Computed values

We ran SOGGA on neutral antisite Zn on the Ag sublattice in Ag2Zn3Al2 (space group C2/m, monoclinic) (28-atom cell, from the pure elements) (remark: doubtful: it includes the strain energy of another functional's geometry) and found that its formation energy is 0.21 eV.
We ran r2SCAN on a sheet of HgNO3I (space group Pnma) (2 layers) and found that its electron affinity is 4.16 eV.
When the Ba3Au(1 1 0) surface (space group Cmcm, orthorhombic) (8.4 Å film) is calculated with r2SCAN, the work function is 2.30 eV.
When a neutral B vacancy (site 1 of 2) in ScV3B8 (space group P6/mmm) (48-atom cell, from the pure elements) is calculated with r2SCAN, the formation energy is 2.56 eV.
We ran MACE-MPA-0 (machine-learned potential) on La2Pd6P (space group R-3m) and found that its shear modulus (Hill average) is 28.45 GPa, its Young's modulus (Hill average) is 78.73 GPa, its elastic constant C11 is 155.2 GPa, its elastic constant C12 is 90.63 GPa, its elastic constant C13 is 94.24 GPa and its elastic constant C33 is 147.4 GPa.
We ran r2SCAN+rVV10 on Mg substituting for Au in LaAuO3 (space group P21/m) (1 in 6) (remark: doubtful: it includes the strain energy of another functional's geometry) and found that its substitution energy is -3.21 eV.
We ran PBEsol on the Fe3Ge2(10-11) surface (space group R-3m, rhombohedral) (8.3 Å film) and found that its density of states within about 0.2 eV of the Fermi level is 0.699 states/eV per atom, its spin polarisation near the Fermi level is -3.67 % and its largest spin moment on one atom is 2.150 μB.
When the Cd3ZnS2Te2(11-20) surface (space group P3m1, trigonal) (6.4 Å film) is calculated with HSE06, the surface energy is 0.25 J/m2.
We ran PBEsol on the CaMgYZn(1 1 0) surface (space group P4mm, tetragonal) (7.6 Å film) and found that its density of states within about 0.2 eV of the Fermi level is 1.007 states/eV per atom.
We ran MACE-MPA-0 (machine-learned potential) on CuIrS2 (space group P2/m, monoclinic) and found that its formation energy is -0.25 eV/atom.
We ran HSE06 on the MgAg2GeO4(1 0 0) surface (space group I-4, tetragonal) (7.5 Å film) and found that its ionization potential is 7.00 eV.
We ran PBEsol on S-site Te (site 2 of 2) in Cu2B2S3Se (space group C2, monoclinic) (1 in 12) and found that its substitution energy is 1.73 eV.
When a (100) film of HfTi2O (about 9 Å thick (on the ordered crystal's own axes), with Mo for the outermost Ti) is calculated with HSE06, the density of states within about 0.2 eV of the Fermi level is 0.448 states/eV per atom.
We ran PBEsol on Mg3Sc4Ru (space group P4/mmm, tetragonal) and found that its volume is 21.2 Å³/atom.
We ran PBEsol on the Ti2FeIr(1 1 0) surface (space group P4/mmm, tetragonal) (4.2 Å film) and found that its density of states within about 0.2 eV of the Fermi level is 0.861 states/eV per atom and its largest spin moment on one atom is 0.000 μB.
When the (100) surface of Ba4Bi2O (space group I4mm) (7.8 Å film) is calculated with PBEsol, the surface energy is 0.62 J/m2.
When Ti3Cu2Ga (space group P4/mmm) is calculated with PBEsol, the bulk modulus is 138 GPa.
We ran SevenNet-l3i5 (machine-learned potential) on TiMo3N4 (space group P6_3/mmc, hexagonal) and found that its formation energy is -0.72 eV/atom.
When Zn4Si3GeO12 (space group R3, rhombohedral) is calculated with HSE06, the volume is 8.6 Å³/atom.
When neutral antisite Si on the Sn sublattice (next to 3 Ge and 1 Si) in SnGeSi4 (space group P3m1, trigonal) (36-atom cell) is calculated with HSEsol, the density of states within about 0.4 eV of the Fermi level is 0.019 states/eV per atom.
When In4Al4As5Sb3 (space group Cm) is calculated with HSE06 (remark: doubtful: it includes the strain energy of another functional's geometry), the formation energy is -0.37 eV/atom.
When Cd-site Ag in NaCuCdS2 (space group P3m1, trigonal) (1 in 9) is calculated with optB88-vdW, the calculated widest gap near the Fermi level is 0.368 eV and the calculated gap between filled and empty levels is 0.000 eV.
We ran r2SCAN+rVV10 on Re-site Mo in NiRe2O8 (space group P-3m1, trigonal) (1 in 6) and found that its lattice constant a is 5.628 Å, its lattice constant c is 5.962 Å, its mean distance from the doped site to its 4 nearest neighbours is 1.765 Å and its change in volume per atom is -0.799 %.
We ran r2SCAN+SOC on a neutral missing Au atom in PdAuBi6 (space group R-3, rhombohedral) (32-atom cell) and found that its density of states within about 0.4 eV of the Fermi level is 0.530 states/eV per atom.